formula, case, functional, remark, result
bare InAs(110), "surface As atom (bonded to H and 3 In; 0.4 Å below the adsorbate-free surface's top heavy atom) beside the adsorbed product of the step MeOH → OMe* + H* (MeOH dissociates at a bond to H), coverage 0.64 per nm²", PBEsol ΔSCF on r²SCAN+rVV10 geometries, "its lab check passed, but had no case like this; the product may have lower forms", binding energy offset of the arsenic 3d5/2 photoemission peak from the substrate's own peak 0.54 eV
clean (111) surface of copper, "As atom (bonded to 2 H and C, and to Cu of the surface) of intact adsorbed AsH2(tBu), surface coverage 1.14 nm⁻²", r²SCAN ΔSCF on r²SCAN+rVV10 geometries, not checked against measurements, "core-level As 3d5/2 binding-energy shift (relative to As bonded to 2 H and C in gaseous AsH2(tBu), after adding the adsorbate-free surface's work function) -0.62 eV; initial-state part of the As 3d5/2 shift (relative to As bonded to 2 H and C in gaseous AsH2(tBu), after adding the adsorbate-free surface's work function) 2.09 eV; final-state (screening) part of the As 3d5/2 shift (relative to As bonded to 2 H and C in gaseous AsH2(tBu), after adding the adsorbate-free surface's work function) -2.71 eV"